DFT results

## the Σ67 (337)[1-10] symmetric tilt grain boundary in fcc Au
PBEsol + SOC + Landauer transport results
remark: the same calculation in r2SCAN missed its lab check; a lower structure may exist; may depend on the cell's size; the boundary changed form in its last relaxation
RA: 0.129 fΩ m²
mean reflection coefficient for electrons: 10.1 %
Landauer conductance per unit area: 0.7830 ×10¹⁵ S/m²

## amorphous SiO₂ with 4.1 OH per 100 Å² of surface, reaction [C11H19O2]* + HfCp(NMe2)3 → NMe2* + [C11H19O2]Hf(C5H5)(NMe2)2* (HfCp(NMe2)3 = (cyclopentadienyl)tris(dimethylamido)hafnium) at a full inhibitor layer of 2,2,6,6-tetramethyl-3,5-heptanedione (enol) (bound by Hthd + OH* → C11H19O2* + H2O; 1.4 per nm²), less one molecule per cell,, 1.45 nm² slab cell, gas phase at 10 Pa
transition-state theory on r2SCAN+rVV10 results
remark: not checked against measurements; an unconfirmed saddle; one patch of a glass that a learned potential made; the slab has a lower form; with estimated vibrations
log10(A / s⁻¹) for the reaction from the adsorbed state at 250 °C: 10.2
common logarithm of the forward reaction rate coefficient (per second, from the adsorbed state) at 250 °C: -17.7

## O-covered Mo(110) (0.50 ML, threefold sites, 2×1), surface Mo atom (bonded to H, O and 10 Mo; 1.2 Å below the adsorbate-free surface's top heavy atom) beside reacted B2H6 (split into B2H5 (on Mo and O) and H (on Mo)), surface coverage 0.89 nm⁻²
r2SCAN on r2SCAN+rVV10 geometries results
remark: other products may be lower
initial-state Bader charge of Mo (no core hole): 0.36 e
Bader charge on Mo in the core-hole state, including the charge of the hole: -0.09 e

## NH3 adsorbed on Rh(111) precovered with 1.3 acac per nm², 1.57 nm² cell, acac: acetylacetonate
RPBE//rev-vdW-DF2 results
remark: the same calculation in rev-vdW-DF2 missed its lab check on clean surfaces; the clean surface's cell may differ in width
shift in adsorption energy vs. the clean surface (positive if weaker): -0.08 eV